Formula & Space group & Case & Theory & Remark & Result \\
\hline
tetragonal Rh₂ThB₂C & I4/mmm & (100) slab, 3.8 Å film & r2SCAN+SOC & doubtful & DOS near E_F (about ±0.2 eV) 0.381 states/eV per atom \\
InAl2BAs4 & R3m & - & PET-OMAD-S (machine-learned potential) & - & Hill-averaged shear modulus G_H 33.93 GPa; E_Hill 87.60 GPa; second-order elastic constant C11 112.0 GPa; second-order elastic constant C12 46.54 GPa; second-order elastic constant C13 40.26 GPa; second-order elastic constant C33 154.9 GPa \\
monoclinic Pt₃HfSe₈ & C2/m & atomically thin sheet, 1 layer & HSE06+D3 & - & mean nearest-neighbour (NN) spacing 2.514 angstrom; distance between the outermost atomic planes 3.147 angstrom; lattice constant a 3.695 angstrom; cell length b 12.47 angstrom \\
tetragonal Sn₂ZrHfS₈ & I4̄m2 & neutral Hf interstitial, 24-atom cell, from the pure elements & LAK & doubtful: it includes the strain energy of another functional's geometry & energy of formation -0.36 eV \\
Mn3TeO8 & C2/m & neutral O vacancy (site 1 of 3), 36-atom cell & HSE06 & not the ground state & DOS near E_F (about ±0.4 eV) 0.017 states/eV per atom; net spin magnetisation per cell 35 μ_B; largest single-site spin moment (m_max) 3.868 μ_B \\
monoclinic AlHf₄Ge₇ & C2 & neutral vacancy on the Hf sublattice (next to 2 Al and 8 Ge), 48-atom cell & r2SCAN+SOC & - & DOS near E_F (about ±0.4 eV) 0.256 states/eV per atom \\
monoclinic Ni₂Co₂GeSi₃ & Pm & substitutional Pt impurity at the Co site (10-fold site), 1 in 8 & PBEsol & - & DOS near E_F (about ±0.4 eV) 0.340 states/eV per atom \\
DyNi2Si2 & I4/mmm & - & PBEsol+U & - & net magnetic moment μ 1.03 μ_B/atom \\
monoclinic RuIrO₄ & P2₁/c & - & MACE-MPA-0 (machine-learned potential) & - & formation energy per atom -0.96 eV/atom \\
orthorhombic Al₂In₃N₂P₃ & Imm2 & (010) slab, 7.7 Å film & TASK & - & calculated smallest valence-to-conduction band gap at the same k-point 1.267 eV \\
rhombohedral SrGe₂P₂ & R3̄m & atomically thin sheet, 1 layer & rev-vdW-DF2 & - & ionization energy 4.63 eV \\
tetragonal Ni₂PtFe₉ & P4/mmm & - & vdW-DF2 & - & DOS near E_F (about ±0.4 eV) 1.198 states/eV per atom; spin polarization P close to the Fermi level -34.93 %; largest single-site spin moment (m_max) 2.568 μ_B \\
rhombohedral SnPbS₂ & R3̄m & substitutional Cu impurity at the Sn site, 1 in 8 & PBEsol & - & substitution energy 1.13 eV \\
YBiO3 & R-3 & - & HSE06 & - & formation energy per atom -2.42 eV/atom \\
tetragonal CoIrLaSi₂ & I4̄m2 & substitutional Mn impurity at the Co site, 1 in 5 & PBEsol & - & DOS near E_F (about ±0.4 eV) 0.566 states/eV per atom \\
trigonal ZnCuHf & P31m & substitutional Mg impurity at the Zn site, 1 in 9 & PBEsol & - & substitution energy 0.78 eV \\
tetragonal In₃AgSb₂Te₂ & P4̄m2 & substitutional Al impurity at the In site (next to 2 Sb and 2 Te), 1 in 12 & HSE06 & - & substitution energy -0.14 eV \\
InAl2N2As & Cm & P substituting for N (site 1 of 4), 1 in 12 & r2SCAN & - & substitution energy 0.55 eV \\
cubic CuMgP & F4̄3m & (110) slab, 8.2 Å film & LDA & - & ionization energy 3.88 eV \\
hexagonal GaCuMn & P6̄m2 & (112̄0) slab, 6.1 Å film & BEEF-vdW & - & net magnetic moment μ 1.14 μ_B/atom \\
orthorhombic Pt₃CoFe₂ & Cmmm & - & PBEsol & - & formation energy per atom -0.16 eV/atom \\
Hf4ZnGeC2 & P-6m2 & Ta substituting for Hf (site 2 of 2), 1 in 16 & PBEsol & - & substitution energy 0.20 eV \\
rhombohedral Li₂KAs & R3̄m & - & PBEsol & - & second-order elastic constant C13 0.66 GPa; second-order elastic constant C33 30.64 GPa; second-order elastic constant C44 6.45 GPa; ν_H 0.198 \\
B2 FeCo & Pm3̄m & substitutional In impurity at the Fe site, 1 in 16 & r2SCAN & - & substitution energy 1.09 eV \\